Computed values

Calculations on VFe$_{14}$Ge (space group Cmmm, #65) with r²SCAN yield a V 3d partial density of states at the Fermi level per eV per V atom of 0.48, a Fe 3d partial density of states at the Fermi level per eV per Fe atom of 0.50, a Ge 4s partial density of states at the Fermi level per eV per Ge atom of 0.040 and a Ge 4p partial density of states at the Fermi level per eV per Ge atom of 0.19.
With r²SCAN, we obtain for ZrPt$_9$Zn$_2$ (space group P4/mmm, #123) a Zr 4d partial density of states at the Fermi level per eV per Zr atom of 0.32, a Pt 5d partial density of states at the Fermi level per eV per Pt atom of 0.75 and a Zn 3d partial density of states at the Fermi level per eV per Zn atom of 0.012.
With r²SCAN, we obtain for MgZr$_3$Zn$_2$ (space group P4/mmm, #123) a Zr 4d partial density of states at the Fermi level per eV per Zr atom of 0.39 and a Zn 3d partial density of states at the Fermi level per eV per Zn atom of 0.005.
Calculations on Sr$_3$CaNi$_2$ (space group C2/m, #12) with r2SCAN+rVV10 yield a Sr 4d partial density of states at the Fermi level per eV per Sr atom of 0.46, a Ca 3d partial density of states at the Fermi level per eV per Ca atom of 0.28 and a Ni 3d partial density of states at the Fermi level per eV per Ni atom of 0.38.
With r²SCAN, we obtain for Pd$_4$Al$_3$Si (space group R3, #146) a Pd 4d partial density of states at the Fermi level per eV per Pd atom of 0.13, an Al 3p partial density of states at the Fermi level per eV per Al atom of 0.19 and a Si 3p partial density of states at the Fermi level per eV per Si atom of 0.19.
With r²SCAN, we obtain for CaHfNi$_2$ (space group P4/mmm, #123) a Ca 3d partial density of states at the Fermi level per eV per Ca atom of 0.39, a Hf 5d partial density of states at the Fermi level per eV per Hf atom of 0.70 and a Ni 3d partial density of states at the Fermi level per eV per Ni atom of 0.38.
With r²SCAN, we obtain for CuAu5Zn4 (space group P4/mmm) a Cu 3d partial density of states at the Fermi level per eV per Cu atom of 0.10, an Au 5d partial density of states at the Fermi level per eV per Au atom of 0.062 and a Zn 3d partial density of states at the Fermi level per eV per Zn atom of 0.005.
Calculations on Mg6In12Sn (space group R-3m) with r²SCAN yield an In 5s partial density of states at the Fermi level per eV per In atom of 0.13, an In 5p partial density of states at the Fermi level per eV per In atom of 0.42, a Sn 5s partial density of states at the Fermi level per eV per Sn atom of 0.091 and a Sn 5p partial density of states at the Fermi level per eV per Sn atom of 0.43.